DFT (PBEsol) predicts that Au7In2Ga2 (C2/m) has a d_min(Au–first shell) of 2.559 Å and a first-shell Au bond distance (max.) of 2.944 Å.

DFT (PBEsol) predicts that monoclinic Sn₂InAu₈ (C2/m, no. 12) has a d_min(Au–first shell) of 2.873 Å and a first-shell Au bond distance (max.) of 3.209 Å.